Simulation summary

Within DFT-r2SCAN, tetragonal La2Ni3PtSi4 (P-4m2) is found to have an electronic density of states near the Fermi level (within about 0.4 eV) of 0.532 states/eV per atom.

Within HSE03, a neutral vacancy on the Ir sublattice in cubic BaIr2 (P4332) (24-atom host supercell) (remark: doubtful: the cell's symmetry or starting geometry may have kept it from a lower structure) is found to have an electronic density of states near the Fermi level (within about 0.4 eV) of 0.584 states/eV per atom.

Pb substituting for In in Y6In2O (Fm-3m) (1 in 8) was studied in DFT-HSE06, where its electronic density of states near the Fermi level (within about 0.4 eV) equals 0.794 states/eV per atom.

W on the Zr site in tetragonal ZrS (P4/nmm) (W doping level: 12.5%) was studied in DFT-PBEsol, where its electronic density of states near the Fermi level (within about 0.4 eV) equals 0.492 states/eV per atom.

Within DFT-r2SCAN, P on the Se site (next to 1 Ga and 3 V) in rhombohedral V3CoGaSe8 (R3m) (site fraction 1/16) (remark: doubtful: the average over energy may be far from the value at the Fermi level itself, and can even change the other way) is found to have an electronic density of states near the Fermi level (within about 0.4 eV) of 0.260 states/eV per atom and a spin polarization near E_F of 64.36 %.

Within DFT-r2SCAN, Zn on the Al site (15-fold site) in trigonal Nb3CrAl2C2 (P3m1) (site fraction 1/8) is found to have an electronic density of states near the Fermi level (within about 0.4 eV) of 0.435 states/eV per atom.

Within DFT-PBEsol, Ta on the Zr site (4-fold site) in orthorhombic Zr4GaC2 (Cmcm) (site fraction 1/24) is found to have an electronic density of states near the Fermi level (within about 0.4 eV) of 0.507 states/eV per atom.

Within GAM, a neutral vacancy on the Sn sublattice in rhombohedral MgScPd4Sn2 (R-3m) (32-atom host supercell) is found to have an electronic density of states near the Fermi level (within about 0.4 eV) of 0.440 states/eV per atom.

Neutral antisite Ni on the Pt sublattice (next to 2 Co, 10 Fe and 2 Ni) in orthorhombic Fe11Co2Pt2Ni (Pmm2) (32-atom host supercell) was studied in DFT-PBEsol, where its electronic density of states near the Fermi level (within about 0.4 eV) equals 0.909 states/eV per atom, its spin polarization near E_F equals -51.73 %, its net μ_spin per cell equals 69.36 μB and its highest spin magnetic moment among all atomic sites equals 2.793 μB.

Within HSE06+D3(BJ), Cl on the S site (site 2 of 3) in trigonal TaSnS3Se (P3m1) (site fraction 1/12) is found to have an electronic density of states near the Fermi level (within about 0.4 eV) of 0.330 states/eV per atom.

orthorhombic RuAg6Ir2 (Immm) was studied in TM, where its electronic density of states near the Fermi level (within about 0.4 eV) equals 0.905 states/eV per atom.

Within DFT-HSE06, neutral C in an interstitial position in tetragonal SrScPt2In (I-4m2) (25-atom host supercell) is found to have an electronic density of states near the Fermi level (within about 0.4 eV) of 0.423 states/eV per atom.

Neutral antisite In on the La sublattice in orthorhombic LaInAl (Pnma) (24-atom host supercell) was studied in DFT-r2SCAN, where its electronic density of states near the Fermi level (within about 0.4 eV) equals 0.595 states/eV per atom.

tetragonal La2NiN2 (I4/mmm) was studied in DFT-HSE06 (remark: doubtful: the average over energy may be far from the value at the Fermi level itself, and can even change the other way), where its electronic density of states near the Fermi level (within about 0.4 eV) equals 0.166 states/eV per atom.

Within PBEsol+D3(BJ), neutral antisite Ag on the Cu sublattice (8-fold site) in tetragonal AgCu2Al (P4mm) (32-atom host supercell) is found to have an electronic density of states near the Fermi level (within about 0.4 eV) of 0.266 states/eV per atom.

A neutral vacancy on the Ba sublattice in cubic Ba4Pd3 (I-43d) (28-atom host supercell) was studied in DFT-HSE06, where its electronic density of states near the Fermi level (within about 0.4 eV) equals 0.425 states/eV per atom.

Within GAM, a neutral vacancy on the Se sublattice (site 2 of 9) in trigonal Pt5SSe9 (P3m1) (60-atom host supercell) is found to have an electronic density of states near the Fermi level (within about 0.4 eV) of 0.266 states/eV per atom.

tetragonal NbIr8 (I4/mmm) was studied in DFT-r2SCAN, where its electronic density of states near the Fermi level (within about 0.4 eV) equals 0.873 states/eV per atom.

Within DFT-r2SCAN, Sr on the Ta site in γ′-TaCo3 (site fraction 1/8) is found to have an electronic density of states near the Fermi level (within about 0.4 eV) of 0.961 states/eV per atom.

Within rev-vdW-DF2, Cr3TeSe8 (P-3m1) is found to have an electronic density of states near the Fermi level (within about 0.4 eV) of 0.563 states/eV per atom, a spin polarization near E_F of 45.14 %, a Voigt–Reuss–Hill shear modulus of 20.36 GPa, an E_Hill of 53.26 GPa, an elastic constant C11 of 102.5 GPa and an elastic constant C12 of 35.01 GPa.

N on the O site in infinite-layer SrCuO2 (site fraction 1/16) was studied in DFT-r2SCAN, where its electronic density of states near the Fermi level (within about 0.4 eV) equals 0.302 states/eV per atom.

Within DFT-PBEsol, hexagonal Zr2N2Te (P63/mmc) is found to have an electronic density of states near the Fermi level (within about 0.4 eV) of 0.118 states/eV per atom.

Ti5Al2C2N (R-3m) was studied in DFT-PBEsol, where its electronic density of states near the Fermi level (within about 0.4 eV) equals 0.385 states/eV per atom.

Within DFT-r2SCAN, neutral antisite Co on the Ir sublattice (site 2 of 3) in orthorhombic WIr2Co (Amm2) (32-atom host supercell) is found to have an electronic density of states near the Fermi level (within about 0.4 eV) of 0.514 states/eV per atom, a spin polarization near E_F of 10.84 %, a net μ_spin per cell of 10.72 μB and a highest spin magnetic moment among all atomic sites of 1.504 μB.

Within DFT-r2SCAN, Y on the La site in tetragonal CaLaPd5P2 (P4/mmm) (site fraction 1/4) is found to have an electronic density of states near the Fermi level (within about 0.4 eV) of 0.228 states/eV per atom.

Within optPBE-vdW, neutral interstitial Pd in monoclinic IrPd3Ni4Si8 (Cm) (32-atom host supercell) is found to have an electronic density of states near the Fermi level (within about 0.4 eV) of 0.291 states/eV per atom.

Within DFT-HSE06, neutral antisite Ni on the Hf sublattice in tetragonal HfRuNiSi2 (I-4m2) (25-atom host supercell) is found to have an electronic density of states near the Fermi level (within about 0.4 eV) of 0.312 states/eV per atom.

A neutral Zr interstitial in Zr3Pd4Sb4 (P1) (33-atom cell) was studied in DFT-PBEsol, where its electronic density of states near the Fermi level (within about 0.4 eV) equals 0.446 states/eV per atom.

Within rVV10, orthorhombic NbWS3Te (Pmm2) is found to have an electronic density of states near the Fermi level (within about 0.4 eV) of 0.512 states/eV per atom, a Voigt–Reuss–Hill shear modulus of 26.22 GPa, an E_Hill of 66.27 GPa and a Poisson's ratio (Voigt–Reuss–Hill average) of 0.264.

4Hb-TaS2 (P63/mmc) was studied in r²SCAN+D3(BJ), where its electronic density of states near the Fermi level (within about 0.4 eV) equals 0.512 states/eV per atom.

Fe on the vanadium site in trigonal Hf2TiV2S10 (P-3m1) (site fraction 1/6) was studied in rVV10 (remark: doubtful: the cells may differ in a second way, such as a distortion that only some of them made, so their differences needn't come from the stated change), where its electronic density of states near the Fermi level (within about 0.4 eV) equals 0.432 states/eV per atom and its spin polarization near E_F equals 38.32 %.

Within BEEF-vdW, a neutral vacancy on the Pd sublattice (14-fold site) in monoclinic Pd3Ni3Ag2Sn4 (P2/m) (24-atom host supercell) is found to have an electronic density of states near the Fermi level (within about 0.4 eV) of 0.408 states/eV per atom.